DFT results

Ta3AlC2 MAX phase, vanadium at the tantalum position (3-fold site), substitution level 1/24 | SOGGA11 (remark: doubtful: it includes the strain energy of another functional's geometry) | substitution energy 0.2 eV
K4Si2As3P (space group Cm) | r2SCAN | density 2.679 g/cm³ | mean distance to the nearest neighbour 2.751 Å | lattice constant a 14.90 Å | lattice constant b 6.289 Å | lattice constant c 6.973 Å | β of the conventional cell 117.3 °
orthorhombic MnV5Co8Ga2 (space group #38) | r2SCAN | energy of formation -0.3 eV per atom
trigonal Hf10Ga6N (space group #162), (10-11) slab, 8.7-Å-thick slab | PBEsol | work function 3.6 eV
trigonal BaMgZn2Al2 (space group #164), neutral magnesium vacancy defect, calculated in a cell of 24 atoms | PBEsol | density of states within about 0.4 eV of the Fermi level 0.479 states/eV per atom
monoclinic VW3Co4Ge4 (space group #6) | HSE06 | density of states within about 0.4 eV of the Fermi level 0.348 states/eV per atom | energy of mixing from VCoGe and WCoGe in the Pnma structure -12.76 meV/atom
orthorhombic Sc4P3S (space group #65) | LDA (remark: doubtful: it includes the strain energy of another functional's geometry) | energy of formation -1.8 eV per atom
tetragonal TiRu5Si4 (space group #123), (101) slab, 11.5-Å-thick slab | HSE06 | density of states within about 0.2 eV of the Fermi level 0.278 states/eV per atom
Y4CS3 (space group I4/mmm), I substituting for S (site 1 of 2), 1 in 12 | r²SCAN-L (remark: doubtful: it includes the strain energy of another functional's geometry) | substitution energy 3.7 eV
cubic silver astatide (AgAt) (space group #216) | HISS | computed smallest direct gap 1.837 eV
tetragonal Mn2ZrGe2 (space group #139), (100) slab, 5.6-Å-thick slab | PET-OMat-S (machine-learned potential) | surface energy 1.8 J/m²
In4Al2PAs5 (space group P3m1), neutral As vacancy (site 2 of 5), 36-atom cell | SCAN0 | largest spin moment on one atom 0.086 μB